First-principles data

Mg27Te17Se6S4 [F-43m] by r2SCAN+rVV10 -> density ρ 3.52 g cm⁻³, energy relative to competing phases 52 meV/atom, atomization energy per atom 3.40 eV/atom
cubic Zr3TiO [Pm-3m, No. 221], He_{i} by r2SCAN -> He binding energy (one added atom) -2.56 eV, V(host + one He atom) − V(host) 5.4 Å3, total magnetic moment of the cell with one extra He atom relative to the pristine cell 0.00 Bohr magnetons